When v_Au× (next to 6 Au, 2 Ga and 4 Y) in triclinic Au7 Ga4 Y3 (space group P-1) (28-site supercell) is calculated with r2SCAN, the maximum change in position of a host atom is 2.308 Å.
When orthorhombic Ni1 Pd2 Te2 (space group Ibam) is calculated with BEEF-vdW, the mean density of states in a window of roughly ±0.2 eV centred on EF is 0.588 states/eV per atom.